## Si on C's site near the interface of nitrided SiO2 on the polar faces of 4H-SiC, 5.8 Å into the 4H-SiC from interface 2, the C face, (000-1), of 4H-SiC against nitrided SiO2, at a site bonded to 4 Si
HSE06 hybrid DFT results
remark: one site in one model
total spin moment in charge state +1: 1 μB
minimum bond length at the Si atom (Si–Si bond), charge state +1: 2.155 Å
partial charge of the silicon atom from intrinsic atomic orbitals, charge state +1: -0.11 e
maximum on-site spin moment from Hirshfeld partitioning, on Si, charge state +1: 0.23 μB